First-principles data

SnGeO4 [I-4m2], +1% biaxial strain in the (001) plane | SCAN+rVV10 | energy relative to the unstrained cell: 1.521 meV/atom | mean in-plane stress, positive in tension: 2.687 GPa
4H-ZnS [P63mc], +1.6% uniaxial strain along [0001], other dimensions held | PET-OMAD-S (machine-learned potential) | energy relative to the unstrained cell: 2.149 meV/atom | uniaxial stress, positive in tension: 2.226 GPa
cobalt silicide Co3Si [P63/mmc], +2.4% uniaxial strain along [0001], other dimensions held | DFT (r2SCAN) (remark: without LO-TO splitting) | highest zone-center phonon frequency: 350 cm⁻¹
Co2CaGeP [I4mm], on the lattice of SrCo2GeP | PBEsol+DMFT | calculated band gap: 0.00 eV
silver indium iodide AgInI4 [I-4] | hybrid DFT (HSE06) | formation energy: -0.66 eV per atom
scandium hafnium nitride Sc2HfN3 [P-3m1] | PET-OMat-S (machine-learned potential) | bulk modulus: 215 GPa
hexagonal close-packed Ti, +2.4% biaxial strain in the (10-10) plane, other dimensions held | DFT (PBEsol) (remark: without LO-TO splitting) | highest zone-center phonon frequency: 149 cm⁻¹
GaAlPAs [R3m], -2% uniaxial strain along [0001] | DFT (r2SCAN) | energy relative to the unstrained cell: 4.272 meV/atom | uniaxial stress, positive in tension: -3.159 GPa